Computed values

[PBE] PdFe (R-3m), (11-20) surface, 5.4 Å film: average DOS within approximately ±0.2 eV of the Fermi level = 0.878 states/eV per atom, spin polarization P close to the Fermi level = -67.69 %, largest on-site spin moment = 2.992 Bohr magnetons
[LDA] ThCr2Si2-type Co2SrP2: average DOS within approximately ±0.2 eV of the Fermi level = 0.807 states/eV per atom, spin polarization P close to the Fermi level = 20.55 %, largest on-site spin moment = 0.266 Bohr magnetons